Calculated properties

## unmodified iridium (111), ordered monolayer of the amine C10H6F17N (R-NH2 → RNH2*, R = 1H,1H,2H,2H-perfluorodecyl), 2.24 molecules per nm², 1 per cell
optB88-vdW on rev-vdW-DF2 geometries results
remark: not checked against measurements; noisy by about 0.05 eV
work function of the bare surface: 5.77 eV

## unmodified aluminum (111), ordered monolayer of the phosphonic acid C12H24F3O3P (R-PO(OH)2 → RPO3H* + ½ H2, R = 12,12,12-trifluorododecyl), 3.63 molecules per nm², 1 per cell
rev-vdW-DF2 results
remark: not checked against measurements
work function of the bare surface: 4.30 eV